DFT results

half-Heusler TiPdSn [F-43m] by HSE06 => magnetization M 0.00 μB/atom
CuZn2GaTe4 [No. 121] by HSE06+D3 => V/N 26.9 Å³ per atom
Co7SnB16O32 [No. 5] by r2SCAN+U, without spin-orbit coupling, at 300 K => electron DOS mass 13.11 m₀, hole density-of-states effective mass 8.95 m₀
Dy2O3 [Ia-3], (111) surface by r2SCAN (remark: 4f levels left out) => electron affinity at the semilocal level 1.74 eV, ionisation potential from a semi-local functional 6.23 eV